Calculated properties

orthorhombic AuAlSTe in I212121; r²SCAN (remark: doubtful); directionally averaged hole effective mass (harmonic mean) 0.289 m0